Computed values

r2SCAN gives Ga₂SiSe [I4̄2d] an enthalpy of formation of -0.31 eV per atom. r2SCAN+rVV10 gives TiGeO4 [P-421m] an enthalpy of formation of -2.60 eV per atom. r2SCAN gives Ca₂₇(SO)(O₂)₂₆ [I4mm] an enthalpy of formation of -2.06 eV per atom. r2SCAN+rVV10 predicts that the Ca-Rh-Zn compound Ca₂RhZn₃ [R3̄m] has an enthalpy of formation of -0.40 eV per atom. r2SCAN gives monoclinic perovskite BiScO₃ an enthalpy of formation of -2.55 eV per atom. In experiments on YAlO3 (Pnma), the formation enthalpy is -1813.4 kJ/mol (perovskite, 298 K). PBEsol predicts that YAP (YAlO₃) has an enthalpy of formation of -3.43 eV per atom. r2SCAN+rVV10 gives CdC₄N₂H₄Cl₂ [C2/m] an enthalpy of formation of -0.33 eV per atom. r2SCAN+rVV10 gives YIn(PO₄)₂ [I4̄m2] an enthalpy of formation of -2.81 eV per atom. Experimentally, SrP2O6 (phase not stated) has a formation enthalpy of -587.5 kcal/mol (derived from vapour pressure data, Knudsen effusion). HSE06 predicts that SrP₂O₆ [P2₁/c] has an enthalpy of formation of -2.65 eV per atom. r2SCAN predicts that beryllium molybdenum selenide (Be₃₅MoSe₃₆) [Cm] has an enthalpy of formation of -0.81 eV per atom. r2SCAN gives zirconium titanium vanadium carbide (ZrTi₂VC₄) [Cmmm] an enthalpy of formation of -0.82 eV per atom. r2SCAN+rVV10 predicts that scandium indium selenide (Sc₂InSe₄) [C2/m] has an enthalpy of formation of -1.53 eV per atom.